DFT results

| compound | space group | case | method | remark | result |
|---|---|---|---|---|---|
| fluorinated α-Al2O3(0001), with 15.3 F per nm² | - | reaction Al* + 3 F* + 3 HCOOH(g) → Al vacancy + Al(HCOO)3(g) + 3 HF(g) at a top Al atom (originally bonded to 3 O and 3 F), 1.37 nm² cell | HSE06-D3(BJ)//r2SCAN+rVV10 | r2SCAN+rVV10 missed its lab check on which materials etch | overall reaction energy, normalized per atom removed 4.45 eV |
| gas-phase dissociative electron attachment e⁻ + Ir(EtCp)(cod) → Ir(cod)⁻ + EtCp | - | cod: 1,5-cyclooctadiene | r2SCAN-D4//ωB97X-D3(BJ) | not checked against measurements | thermochemical threshold Eth(0 K) 4.23 eV |
| amorphous Ga-Zn oxide (Ga:Zn = 2:1) | - | O atom (bonded to 2 Ga and 1 Zn; 3.80 Å from the defect) at an O vacancy (charge +2; the missing O was bonded to 3 Ga; nearest metals Ga at 2.2 Å, Ga at 2.2 Å, Ga at 2.8 Å, Ga at 3.3 Å and Zn at 3.4 Å) | r2SCAN meta-GGA | such values missed their lab check; a learned potential made the glass; includes a lasting rearrangement of the glass; the sign means little, as η is near 1 | ¹⁷O quadrupole coupling C_Q (eQV_zz/h) 4.44 MHz; EFG asymmetry parameter η 0.99 |
| clean GaAs(110) | - | reaction SiMe3(NMe2) → SiMe3* + NMe2* (dissociative adsorption), A = 1.35 nm² per surface cell | r2SCAN+rVV10 | - | net Bader charge of the reacting Ga atom at the saddle point 0.93 e; net Bader charge of the reacting As atom at the saddle point -0.82 e; net Bader charge of the reacting Si atom at the saddle point 2.68 e; net Bader charge of the reacting N atom at the saddle point -1.27 e |
| gaseous Rh(MeCp)(chd) | - | 10 Pa in 100 Pa of N2, chd: 1,3-cyclohexadiene | unimolecular rate theory on r2SCAN-D4//PBE0-D3(BJ) | the same calculation in ωB97M-V missed its lab check on main-group rates; faster routes may be missing; the fastest channel needs a change of spin, so may be far slower | log10 of an upper bound on the total one-step unimolecular decomposition rate in s⁻¹ at 100 °C -28.4; log10 of an upper bound on the total one-step unimolecular decomposition rate in s⁻¹ at 200 °C -18.0; log10 of an upper bound on the total one-step unimolecular decomposition rate in s⁻¹ at 300 °C -11.2; log10 of an upper bound on the total one-step unimolecular decomposition rate in s⁻¹ at 400 °C -6.4; temperature giving an upper bound of 0.01 s⁻¹ on the total first-order rate constant for one-step unimolecular decomposition 535 °C |
| (100)-oriented orthorhombic HfO2 on amorphous Al2O3 | - | model's 41 O atoms bonded to four Hf in the orthorhombic HfO2 in a stack | PBEsol on HSE06 geometries | atoms' shifts narrowly missed their lab check; one small model of the interface | mean initial-state O 1s binding-energy shift (relative to the mean line inside the orthorhombic HfO2) 0.19 eV; lowest initial-state O 1s binding-energy shift (relative to the mean line inside the orthorhombic HfO2) -0.10 eV; highest initial-state O 1s binding-energy shift (relative to the mean line inside the orthorhombic HfO2) 0.46 eV |
| elementary step SiH2CH3* → SiHCH3* + H* on the Si-terminated (011) surface of MnP-type RhSi (axes b < a < c) | - | - | RPBE//rev-vdW-DF2 | - | energy barrier for the surface reaction from the adsorbed initial state 0.18 eV |
| a-In–Ga–Zn–O with cation ratio In:Ga:Zn = 1:3:6 | - | O atom (bonded to 1 In, 1 Ga and 1 Zn; 3.34 Å from the defect) at an O vacancy holding one H (charge -1; as H on metal; the missing O was bonded to 2 Ga and 2 Zn; nearest metals Ga at 1.3 Å, Zn at 1.8 Å, Zn at 2.0 Å, Zn at 3.1 Å and Ga at 3.6 Å) | r2SCAN meta-GGA | such values missed their lab check; a learned potential made the glass; metals trap two of the electrons, and in HSE06 such forms are almost never as stable as charge +1; includes a lasting rearrangement of the glass | ¹⁷O quadrupole coupling C_Q (eQV_zz/h) 4.85 MHz; EFG asymmetry parameter η 0.32 |
| gaseous FeCpEt(CO) | - | name: carbonyl(cyclopentadienyl)(ethyl)iron | binary-encounter-Bethe (BEB) theory on Hartree-Fock orbitals with an ωB97M-V threshold | not checked against measurements; Hartree-Fock's electronic state may differ from DFT's; a ground state's spin is unsure | maximum total electron-impact ionization cross section 21.6 Å²; incident electron energy at maximum ionization cross section 83 eV |
| (benzene)(1,3-cyclohexadiene)ruthenium adsorbed on 4H-SiC(0001), with one OH on each top Si atom | - | associative (non-dissociative) adsorption at 1.02 nm⁻² | r2SCAN+rVV10 | an idealized termination | deformation energy of the substrate 0.02 eV; adsorbate deformation energy 0.01 eV; interaction term of the adsorption energy, with adsorbate and surface in their deformed geometries -0.60 eV; adsorption energy contribution from nonlocal vdW correlation -0.46 eV |
| gas-phase reaction ZrH4 + H2S → ZrH3(SH) + H2 | - | - | transition-state theory on r2SCAN-D4//PBE0-D3(BJ) | not checked against measurements; the reactants first form a complex; the barrier from the reactants' complex may be much higher; at the collision or kT/h limit | lg(k′/s⁻¹) at 200 °C and 100 Pa coreactant partial pressure, pseudo-first-order 6.9; lg(k′/s⁻¹) at 300 °C and 100 Pa coreactant partial pressure, pseudo-first-order 6.8; lg(k′/s⁻¹) at 400 °C and 100 Pa coreactant partial pressure, pseudo-first-order 6.8 |
| Mo3Al | Pm-3n, No. 223 | Al-site Co | r2SCAN meta-GGA | not checked against measurements | formation energy above that of the most favorable Co site, at the Mo-rich extreme where the formation energy of a native defect falls to zero 0.00 eV; formation energy above that of the most favorable Co site, at the Al-rich extreme where the formation energy of a native defect falls to zero 1.18 eV; relative formation energy of Co (most stable site = 0) at chemical potentials midway between the two limits 0.00 eV |